Calculated properties

C<sub>2</sub>H<sub>4</sub> adsorbed on Ru(0001) bearing a monolayer H overlayer in fcc hollows, coverage 0.99 per nm², intact by r²SCAN+rVV10 (remark: not checked against measurements) -> adsorption energy (negative if bound) -0.23 eV
CHF<sub>3</sub> adsorbed on fluorinated monoclinic HfO<sub>2</sub>(001) with 7.6 bridging F per nm², coverage 0.95 per nm², intact by rev-vdW-DF2//r²SCAN+rVV10 (remark: not checked against measurements; one of several forms of this termination; the surface is metastable, as it has a lower form) -> adsorption energy (negative if bound) -0.45 eV
CH3C(CH3)NH adsorbed on Rh(111) by optB88-vdW//rev-vdW-DF2 (remark: the same calculation in rev-vdW-DF2 missed its lab check) -> adsorption energy E<sub>ads</sub> (negative = bound) -1.58 eV, ΔE<sub>form</sub> with CH<sub>4</sub>, NH<sub>3</sub> and H<sub>2</sub> gases as the energy reference 1.51 eV
C6H6 adsorbed on W(110) by RPBE//rev-vdW-DF2 (remark: the same calculation in rev-vdW-DF2 missed its lab check) -> adsorption energy E<sub>ads</sub> (negative = bound) -0.97 eV, E<sub>form</sub> using CH<sub>4</sub> gas and H<sub>2</sub> gas as references 6.02 eV
Mo(CO)6 adsorbed on amorphous InGaZnO4 with 6.9 OH per nm², coverage 0.86 per nm², intact by HSE06-D3//r²SCAN+rVV10 (remark: not checked against measurements; one small patch, and a learned potential made the glass; the surface is metastable, as it has a lower form) -> adsorption energy (negative if bound) -0.80 eV
SiHCl<sub>3</sub> on the bare Ta-terminated θ-TaN(0001) surface, coverage 1.12 per nm², intact by rev-vdW-DF2 (remark: the same calculation in r2SCAN+rVV10 missed its lab check; the surface is metastable, as it has a lower form; at best metastable, as a reacted form is lower in r2SCAN+rVV10) -> adsorption energy (negative if bound) -0.55 eV
CoCp(CO)2 adsorbed on Si(111), with one H on each top Si atom, coverage 0.87 per nm², intact by r²SCAN+rVV10 (remark: not checked against measurements) -> adsorption energy (negative if bound) -0.38 eV
atomic N adsorbed on α-cristobalite SiO2(101) with 2.4 OSiMe3 and 2.4 OH per nm², coverage 0.61 per nm² by RPBE-D3//r²SCAN+rVV10 (remark: not checked against measurements; one of several forms of this termination; at best metastable, as a reacted form is lower in r2SCAN+rVV10) -> adsorption energy (negative if bound) -0.11 eV, binding energy relative to ½ N<sub>2</sub> (negative = more stable than ½ N<sub>2</sub>) 4.95 eV
GaMe3 adsorbed on bare α-MoO3(010), coverage 0.77 per nm², intact by r²SCAN+rVV10 (remark: not checked against measurements; the gap nearly closes, so it's sensitive to the cell and method; at best metastable, as a reacted form is lower in r2SCAN+rVV10) -> adsorption energy (negative if bound) -0.56 eV
atomic Cl adsorbed on Si0.5Ge0.5(100)-(2×1), with one Cl on each dimer atom, coverage 0.82 per nm² by r²SCAN+rVV10 (remark: not checked against measurements; distant slab atoms move, so it may depend on the cell's size; one random arrangement of the alloy; a bond of the surface opens) -> adsorption energy (negative if bound) -1.91 eV, binding energy relative to ½ Cl<sub>2</sub> (negative = more stable than ½ Cl<sub>2</sub>) -0.60 eV
SiMe3Cl adsorbed on fluorinated α-Al2O3(0001), with 15.3 bridging F per nm², coverage 0.73 per nm², intact by RPBE-D3//r²SCAN+rVV10 (remark: not checked against measurements) -> adsorption energy (negative if bound) -0.34 eV
AlMe2(OiPr) adsorbed on Ge(100)-(2×1), with one H on each dimer atom, coverage 0.78 per nm², intact by ωB97M-V//r²SCAN+rVV10 (remark: not checked against measurements; counts from the monomer, though the vapour can be largely dimers; at best metastable, as a reacted form is lower in r2SCAN+rVV10) -> adsorption energy (negative if bound) -0.68 eV